- LaPd2GeSb [P4/nmm], (100) surface: r²SCAN surface energy 1.08 J/m²
- Hf$_{5}$ZnSb$_{3}$ (11$\bar{2}$2) surface [P6$_{3}$/mcm]: r²SCAN surface energy 1.45 J/m²